Computed values

[r²SCAN] Fe4 Nb1 Pt1 (F-43m): permittivity at 633 nm (ε1) = -0.31, permittivity at 633 nm (ε2) = 29
[r²SCAN] Cu3 S8 V4 (Cm): permittivity at 633 nm (ε1) = 9.7, permittivity at 633 nm (ε2) = 8.7